Ta2Te3 (C2/m) by rev-vdW-DF2 => net magnetic moment 0.00 μB/atom
Ga3Mo2S7 (P-6) by DD-r²SCANH with spin-orbit coupling => calculated band gap 2.10 eV
Li2GaGeO3N (Pmn21) by HSE => calculated least direct gap 3.41 eV, density 4.21 g/cm³
AgCuP2S2 (P31) by r²SCAN => bulk modulus 78 GPa
LiSc3Se4 (I4/mmm) by r²SCAN, with independent particles => film's extinction coefficient k at 248 nm 1.62, film's refractive index n at 248 nm 2.42
GeO6Re2 (P-31m) by r²SCAN => volume 9.8 Å³/atom
GeNa2S3 (P21/c) by HSE => calculated band gap 3.64 eV
Sc2CoGa2Al10 (P4/mmm) by GGA-PBEsol => bulk modulus 93 GPa
Al5CrCu2Mn4Si6 (P4mm) by Meep, on r²SCAN => wire-grid extinction ratio at 365 nm 58.2 dB, wire-grid transmittance at 365 nm 59 %
CeCmO4 (R-3m) by r²SCAN (remark: the magnetic order is undecided) => largest atomic moment 5.87 μB, magnetisation 0.88 T, lead of parallel spins over the best other order 3 meV per magnetic atom
Al2B8Ba4Cl3NaO18 (P42nm) by r²SCAN => formation energy -2.92 eV/atom
Cu6Ge19O32 (P2/m) by r²SCAN => formation energy -1.47 eV/atom